{"compound": "bare TiN(100)", "system": "reaction [CH3O3S]* + Ru(EtCp)2 → EtCp* + [CH3O3S]Ru(EtCp)* (Ru(EtCp)2 = bis(ethylcyclopentadienyl)ruthenium) at a full inhibitor layer of methanesulfonic acid (bound by MeSO3H → CH3SO3* + ½ H2; 5.6 per nm²), less one molecule per cell,, 1.78 nm² cell", "method": "optB88-vdW//r2SCAN+rVV10", "remark": "not checked against measurements; a lower path may exist; from a constrained structure, not a true saddle", "transition-state energy referenced to the reactants at infinite separation [eV]": 6.31, "barrier height measured from the adsorbed state [eV]": 7.37}
{"compound": "OH-terminated amorphous HfO2 (6.7 OH nm⁻²)", "system": "reaction [C4H9S]* + ZnEt2 → Et* + [C4H9S]ZnEt (ZnEt2 = diethylzinc) at a full inhibitor layer of butanethiol (bound by BuSH + OH* → C4H9S* + H2O; 3.3 per nm²), lateral cell area: 1.19 nm²", "method": "optB88-vdW//r2SCAN+rVV10", "remark": "not checked against measurements; from a constrained structure, not a true saddle; one patch of a glass that a learned potential made; the constraint may raise the top", "transition-state energy referenced to the reactants at infinite separation [eV]": 0.09, "barrier height measured from the adsorbed state [eV]": 0.78}
{"compound": "OH-terminated amorphous SiO2 (4.1 OH nm⁻²)", "system": "reaction O-H* + MoO2Cl2 → O-MoO2Cl* + HCl at a full inhibitor layer of (dimethylamino)dimethyl(octyl)silane (bound by SiMe2(nOct)(NMe2) + H* → SiC10H23* + C2H7N; 2.8 per nm²), lateral cell area: 1.45 nm²", "method": "ωB97M-V//r2SCAN+rVV10", "remark": "not checked against measurements; an unconfirmed saddle; one patch of a glass that a learned potential made; the slab has a lower form", "transition-state energy referenced to the reactants at infinite separation [eV]": 1.34, "barrier height measured from the adsorbed state [eV]": 2.07}
{"compound": "clean W(110) surface", "system": "reaction [C4H9S]* + AlCl3 → Cl* + [C4H9S]AlCl2* at a full inhibitor layer of butanethiol (bound by BuSH → C4H9S* + ½ H2; 6.1 per nm²), lateral cell area: 1.48 nm²", "method": "optB88-vdW//r2SCAN+rVV10", "remark": "not checked against measurements; from a constrained structure, not a true saddle; the top may be a constrained point on the way into the layer", "transition-state energy referenced to the reactants at infinite separation [eV]": 2.44}
{"compound": "clean Ru(0001) surface", "system": "reaction RuO4 → RuO3* + O* at a full inhibitor layer of acetic acid (bound by AcOH → C2H3O2* + ½ H2; 7.6 per nm²), lateral cell area: 1.57 nm²", "method": "r2SCAN+rVV10", "remark": "not checked against measurements; from a constrained structure, not a true saddle; the inhibitors move aside, over an unknown barrier; the top may be a constrained point on the way into the layer", "transition-state energy referenced to the reactants at infinite separation [eV]": -0.17, "ΔE_TS, inhibited minus uninhibited surface, each at its best site [eV]": 5.09}
{"compound": "bare Cu(110)", "system": "reaction Ru(tmm)(CO)3 → Ru(CO)3* + tmm* (Ru(tmm)(CO)3 = tricarbonyl(trimethylenemethane)ruthenium) at a full inhibitor layer of aniline (bound by aniline → C6H6N* + ½ H2; 3.7 per nm²), 1.08 nm² cell", "method": "r2SCAN+rVV10", "remark": "not checked against measurements; a surface atom is drawn up, over an unknown barrier; from a constrained structure, not a true saddle", "transition-state energy referenced to the reactants at infinite separation [eV]": 3.94, "barrier height measured from the adsorbed state [eV]": 4.59, "ΔE_TS, inhibited minus uninhibited surface, each at its best site [eV]": 6.44}